Computed values

r2SCAN+rVV10 shifted to the HSE06 gap gives C20H44N4NiO4P2S4 [P-1] a photon energy at which the direct absorption coefficient reaches 1 μm⁻¹ of 5.02 eV, a calculated optical absorption onset relative to E<sub>g</sub> of 1.17 eV, a photon energy at which the direct absorption coefficient reaches 10 μm⁻¹ of 5.07 eV, a linear absorption coefficient (direct transitions, 589 nm) of 0.00 per μm and a limiting efficiency of a 0.5-micrometre-thick solar cell based on the direct absorption spectrum of 0.0 %.
r2SCAN+rVV10 shifted to the HSE06 gap gives C18H34N4NiO14 [P-1] a photon energy at which the direct absorption coefficient reaches 1 μm⁻¹ of 4.53 eV, a calculated optical absorption onset relative to E<sub>g</sub> of 0.35 eV, a photon energy at which the direct absorption coefficient reaches 10 μm⁻¹ of 4.58 eV, a linear absorption coefficient (direct transitions, 589 nm) of 0.00 per μm and a limiting efficiency of a 0.5-micrometre-thick solar cell based on the direct absorption spectrum of 0.0 %.
r2SCAN shifted to the HSE06 gap gives RbNaGeO<sub>3</sub> [#33] a photon energy at which the direct absorption coefficient reaches 1 μm⁻¹ of 5.33 eV, a calculated optical absorption onset relative to E<sub>g</sub> of 0.31 eV, a photon energy at which the direct absorption coefficient reaches 10 μm⁻¹ of 6.18 eV, a linear absorption coefficient (direct transitions, 589 nm) of 0.00 per μm and a limiting efficiency of a 0.5-micrometre-thick solar cell based on the direct absorption spectrum of 0.0 %.
r2SCAN+rVV10 shifted to the HSE06 gap gives cesium thallium fluoride (CsTl<sub>2</sub>F<sub>3</sub>) [#26] a photon energy at which the direct absorption coefficient reaches 1 μm⁻¹ of 4.03 eV, a calculated optical absorption onset relative to E<sub>g</sub> of 0.80 eV, a photon energy at which the direct absorption coefficient reaches 10 μm⁻¹ of 4.19 eV, a linear absorption coefficient (direct transitions, 589 nm) of 0.00 per μm and a limiting efficiency of a 0.5-micrometre-thick solar cell based on the direct absorption spectrum of 0.1 %.
r2SCAN+rVV10 shifted to the HSE06 gap predicts that potassium thallium bromide (KTl<sub>3</sub>Br<sub>4</sub>) [#65] has a photon energy at which the direct absorption coefficient reaches 1 μm⁻¹ of 3.03 eV, a calculated optical absorption onset relative to E<sub>g</sub> of 0.12 eV, a photon energy at which the direct absorption coefficient reaches 10 μm⁻¹ of 3.97 eV, a linear absorption coefficient (direct transitions, 589 nm) of 0.00 per μm and a limiting efficiency of a 0.5-micrometre-thick solar cell based on the direct absorption spectrum of 4.2 %.
r2SCAN shifted to the HSE06 gap predicts that MoO3 [P63] has a photon energy at which the direct absorption coefficient reaches 1 μm⁻¹ of 3.88 eV, a calculated optical absorption onset relative to E<sub>g</sub> of 0.31 eV, a photon energy at which the direct absorption coefficient reaches 10 μm⁻¹ of 3.94 eV, a linear absorption coefficient (direct transitions, 589 nm) of 0.00 per μm and a limiting efficiency of a 0.5-micrometre-thick solar cell based on the direct absorption spectrum of 0.1 %.
r2SCAN+U shifted to the HSE06 gap gives KCo<sub>4</sub>(PO<sub>4</sub>)<sub>3</sub> [#58] a photon energy at which the direct absorption coefficient reaches 1 μm⁻¹ of 4.81 eV, a calculated optical absorption onset relative to E<sub>g</sub> of 0.49 eV, a photon energy at which the direct absorption coefficient reaches 10 μm⁻¹ of 5.99 eV, a linear absorption coefficient (direct transitions, 589 nm) of 0.00 per μm and a limiting efficiency of a 0.5-micrometre-thick solar cell based on the direct absorption spectrum of 0.0 %.
r2SCAN+rVV10 shifted to the HSE06 gap gives Sb(TeO<sub>3</sub>)Cl [#62] a photon energy at which the direct absorption coefficient reaches 1 μm⁻¹ of 4.65 eV, a calculated optical absorption onset relative to E<sub>g</sub> of 0.17 eV, a photon energy at which the direct absorption coefficient reaches 10 μm⁻¹ of 4.94 eV, a linear absorption coefficient (direct transitions, 589 nm) of 0.00 per μm and a limiting efficiency of a 0.5-micrometre-thick solar cell based on the direct absorption spectrum of 0.0 %.